1. LaPtGe (space group P-6m2): r2SCAN ε″ (interband, 3 eV) 11, ε″ (interband, 5 eV) 8.7
2. Y$_2$Ru$_2$Sn$_2$C (space group C2/m): r2SCAN ε″ (interband, 3 eV) 12, ε″ (interband, 5 eV) 8.2
3. Co3Rh (space group Pmm2): r2SCAN ε″ (interband, 0.5 eV) 81, ε″ (interband, 0.75 eV) 51, ε″ (interband, 1 eV) 38, ε″ (interband, 1.25 eV) 43, ε″ (interband, 1.5 eV) 46, ε″ (interband, 2 eV) 33
4. Sr2Pt7GaP3 (space group I-4m2): r2SCAN ε″ (interband, 0.5 eV) 46, ε″ (interband, 0.75 eV) 39, ε″ (interband, 1 eV) 37, ε″ (interband, 1.25 eV) 27, ε″ (interband, 1.5 eV) 31, ε″ (interband, 2 eV) 19
5. Sm3Ru2Ge2 (space group Pbcm): r2SCAN ε″ (interband, 3 eV) 13, ε″ (interband, 5 eV) 8.2
6. Ba$_2$Rh$_4$BiSb$_3$ (space group P$\bar{4}$m2): r2SCAN ε″ (interband, 0.5 eV) 49, ε″ (interband, 0.75 eV) 42, ε″ (interband, 1 eV) 27, ε″ (interband, 1.25 eV) 27, ε″ (interband, 1.5 eV) 13, ε″ (interband, 2 eV) 11
7. CaAu$_2$AlSi (space group I$\bar{4}$m2): r2SCAN ε″ (interband, 0.5 eV) 44, ε″ (interband, 0.75 eV) 17, ε″ (interband, 1 eV) 17, ε″ (interband, 1.25 eV) 20, ε″ (interband, 1.5 eV) 26, ε″ (interband, 2 eV) 19
8. Sc4RuPt3 (space group I4/mmm): r2SCAN ε″ (interband, 3 eV) 7.9, ε″ (interband, 5 eV) 14